## gas-phase dissociative ionization e⁻ + ZrCl3(OPh) → ZrCl2(OPh)⁺ + Cl + 2 e⁻
r2SCAN-D4//ωB97X-D3(BJ) results
remark: not checked against measurements
thermochemical reaction threshold ΔE(0 K): 12.05 eV

## gas-phase dissociative ionization e⁻ + BEt3 → BEt2 + C2H5⁺ + 2 e⁻
CCSD(T)//ωB97X-D3(BJ) results
remark: not checked against measurements
thermochemical reaction threshold ΔE(0 K): 12.35 eV

## gas-phase dissociative ionization e⁻ + Se(NEtMe)(OH) → Se(NEtMe)⁺ + OH + 2 e⁻
PBE0-D3(BJ)//ωB97X-D3(BJ) results
remark: not checked against measurements
thermochemical reaction threshold ΔE(0 K): 10.13 eV

## gas-phase ion-pair formation e⁻ + ZnMe(Me-amd) → Zn(Me-amd)⁺ + CH3⁻ + e⁻, Me-amd: N,N'-dimethylacetamidinato
B2GP-PLYP-D3(BJ)//ωB97X-D3(BJ) results
remark: not checked against measurements
thermochemical reaction threshold ΔE(0 K): 9.63 eV

## gas-phase dissociative electron attachment e⁻ + ZrCl2(OiPr) → ZrCl2 + OiPr⁻
ωB97M-V//ωB97X-D3(BJ) results
remark: not checked against measurements
thermochemical reaction threshold ΔE(0 K): 3.61 eV

## the gas-phase dissociative ionization e⁻ + SnMe2 → SnMe + CH3⁺ + 2 e⁻
ωB97M-V//ωB97X-D3(BJ) results
remark: not checked against measurements
thermochemical reaction threshold ΔE(0 K): 12.10 eV

## CF3C(O)OC(O)CF2⁻ + F dissociation channel of electron attachment to an isolated (CF3CO)2O molecule, parent molecule: trifluoroacetic anhydride
r2SCAN-D4//ωB97X-D3(BJ) results
remark: not checked against measurements
thermochemical reaction threshold ΔE(0 K): 2.18 eV

## gas-phase DEA reaction e⁻ + PO → P + O⁻
r2SCAN-D4//ωB97X-D3(BJ) results
remark: not checked against measurements
thermochemical reaction threshold ΔE(0 K): 4.60 eV

## gas-phase EI fragmentation pathway NbI3 + e⁻ → NbI2 + I⁺ + 2e⁻
CCSD(T)//ωB97X-D3(BJ) results
remark: not checked against measurements; includes a large, rough spin-orbit shift
thermochemical reaction threshold ΔE(0 K): 13.15 eV

## CF⁻ + Cl dissociation channel of electron attachment to an isolated CFCl molecule
CCSD(T)//ωB97X-D3(BJ) results
remark: not checked against measurements
thermochemical reaction threshold ΔE(0 K): 2.95 eV

## the gas-phase ion-pair formation e⁻ + SiH3(hmds) → SiH2(hmds)⁺ + H⁻ + e⁻, hmds: bis(trimethylsilyl)amido
PBE0-D3(BJ)//ωB97X-D3(BJ) results
remark: not checked against measurements
thermochemical reaction threshold ΔE(0 K): 9.14 eV

## the gas-phase dissociative ionization e⁻ + SiCl3(NSi2H6) → SiCl3⁺ + NSi2H6 + 2 e⁻
B2GP-PLYP-D3(BJ)//ωB97X-D3(BJ) results
remark: not checked against measurements
thermochemical reaction threshold ΔE(0 K): 12.86 eV

## reaction SiHClBr2(g) + e⁻ → SiClBr2⁺(g) + H(g) + 2e⁻
B2GP-PLYP-D3(BJ)//ωB97X-D3(BJ) results
remark: not checked against measurements
thermochemical reaction threshold ΔE(0 K): 11.33 eV

## dissociation of an isolated GaH2(PH3) molecule into GaH(PH3) and H⁻ upon capture of a free electron
PBE0-D3(BJ)//ωB97X-D3(BJ) results
remark: not checked against measurements
thermochemical reaction threshold ΔE(0 K): 1.34 eV

## the gas-phase dissociative electron attachment e⁻ + Nb(SiH3)F4 → Nb(SiH3)F3 + F⁻
PBE0-D3(BJ)//ωB97X-D3(BJ) results
remark: not checked against measurements
thermochemical reaction threshold ΔE(0 K): 1.89 eV

## dissociation of an isolated SnCl(OH)2 molecule into Sn(OH)2 and Cl⁻ upon capture of a free electron
PBE0-D3(BJ)//ωB97X-D3(BJ) results
remark: not checked against measurements
thermochemical reaction threshold ΔE(0 K): -1.60 eV